Computed values

With RPBE + Boltzmann transport with electron-phonon scattering, we obtain for L12 NbRu3 in Pm-3m (remark: the same calculation in r2SCAN missed its lab check) a phonon-limited electrical resistivity at 295 K of 13.9 micro-ohm cm and a carrier mean free path of the electrons at 295 K, as the ρλ product over the electron-phonon resistivity of 3.56 nm.